According to DFT-HSE06, a RbBr$_{2}$Cl(010) slab [Cm] (7.7 Å film) has an electron affinity (EA) of 3.52 eV.
At the PET-OMat-S+D3(BJ) (machine-learned potential) level, a zinc substitutional on gallium (site 4 of 5) in Ga$_{5}$AlNP$_{5}$ [Pm] (1 in 10) shows a ΔE$_{sub}$ of 0.92 eV.
At the MEAM (force field) level, the (001) surface of Mn3Co2 [C2/c] (8.7 Å film) shows a surface energy of 1.73 J/m^2.
At the DFT-r2SCAN level, an Ag$_{3}$In$_{2}$Sn$_{2}$(001) slab [C2/m] (9.6 Å film) shows an average nearest-neighbour interatomic distance of 2.807 Å, a z$_{max}$ − z$_{min}$ of the slab's atomic positions of 7.736 Å and a min. internuclear distance of 2.750 Å.